Within r2SCAN, Al3BN2P2 (space group P-4m2, tetragonal) (remark: doubtful) is found to have a m_e* of 0.37 m₀.

TaLi2NaSSe3 (space group Cm, monoclinic) was studied in r2SCAN, where its m_e* equals 1.51 m₀.

Within mBJ, MgBeSi2P4 (space group I-4, tetragonal) is found to have a m_e* of 0.40 m₀.

Within SG4, Sr2ThLi2S5 (space group C2/m) is found to have a m_e* of 0.53 m₀.

Within BEEF-vdW, Ag5Ba2SbSe5S (space group Cm, monoclinic) is found to have a m_e* of 0.53 m₀.

Within WC, SnSiO4 (space group P2/c, monoclinic) is found to have a m_e* of 0.28 m₀.

Sc2Se3 (space group C2/m) was studied in r2SCAN (remark: doubtful), where its m_e* equals 0.42 m₀.

Ga4SeS5 (space group Cm, monoclinic) was studied in HSE06+D3(BJ) (remark: doubtful), where its m_e* equals 0.28 m₀.

AlGaB2P4 (space group Amm2, orthorhombic) was studied in HISS+SOC, where its m_e* equals 0.40 m₀.

Within AM05, RhKS2 (space group P-3m1, trigonal) is found to have a m_e* of 0.44 m₀.

Cs2CN2 (space group C2/m, monoclinic) was studied in PBEsol, where its m_e* equals 0.87 m₀.

Within LDA, SnGeS4 (space group I-4, tetragonal) (remark: doubtful: it relaxed to a cell whose proportions differ from the given one's by over 8%) is found to have a m_e* of 0.27 m₀.

Within HSE06, NaLiK2S2 (space group C2) is found to have a m_e* of 0.32 m₀.

Ca4SOF4 (space group C2/m, monoclinic) was studied in r²SCAN+D3(BJ)-ATM (remark: doubtful), where its m_e* equals 0.54 m₀.

Within HLE17, MnCa2I6 (space group P-31m, trigonal) (remark: doubtful) is found to have a m_e* of 9.02 m₀.

Within PBEsol, ScSrBaAsO6 (space group F-43m, cubic) is found to have a m_e* of 0.56 m₀.

Within LDA, InLaS2 (space group R-3m, rhombohedral) is found to have a m_e* of 1.03 m₀.

AuBa2P (space group R3m, rhombohedral) was studied in PBEsol, where its m_e* equals 0.39 m₀.

Hg2SnMgS4 (space group I-42m, tetragonal) was studied in TASK, where its m_e* equals 0.44 m₀.

Within HSE06, In2AlRbCl6 (space group R3, rhombohedral) is found to have a m_e* of 1.40 m₀.

Within PBEsol, MgAs2 (space group I4122, tetragonal) is found to have a m_e* of 0.13 m₀.

RhBaO6I (space group P312, trigonal) was studied in AM05, where its m_e* equals 1.21 m₀.

Within OFR2, BaHfN2 (space group I-42d) (remark: doubtful) is found to have a m_e* of 0.36 m₀.

Within EV93, Ca2SrN2 (space group P-3m1, trigonal) is found to have a m_e* of 0.29 m₀.

PtHf2S4Se2 (space group P3m1, trigonal) was studied in rVV10, where its m_e* equals 0.64 m₀.

AlNaTe2 (space group P-4m2, tetragonal) was studied in PBEsol, where its m_e* equals 0.18 m₀.

MgCaSe2 (space group R-3m, rhombohedral) was studied in WC, where its m_e* equals 0.42 m₀.

Within SCAN, SnSi3CGe3 (space group Pmm2, orthorhombic) (remark: doubtful) is found to have a m_e* of 0.19 m₀.

Within r2SCAN, Zn2Pb2S3Se (space group R3m, rhombohedral) is found to have a m_e* of 0.80 m₀.

NbCs3Se3Te (space group R3m, rhombohedral) was studied in HSE06, where its m_e* equals 1.07 m₀.

Within r2SCAN, WK2O2F4 (space group C2/m, monoclinic) (remark: doubtful) is found to have a m_e* of 7.31 m₀.

AuCuTlRbI4 (space group C2, monoclinic) was studied in TASK, where its m_e* equals 2.50 m₀.